First-principles data

MgGa$_2$HfO$_6$ [R3]
functional: r²SCAN
low-frequency dielectric constant: 15.1

MgTiN$_2$ [R$\bar{3}$m], pressurized to 1.5 GPa
functional: HSE06
calculated direct gap E$_g$,dir: 2.598 eV

MnIn [P6/mmm]
functional: AM05
magnetic moment per atom: 1.39 Bohr magnetons per atom

CsLiSO$_4$ [F$\bar{4}$3m]
functional: PBEsol
E$_{form}$: -1.99 eV per atom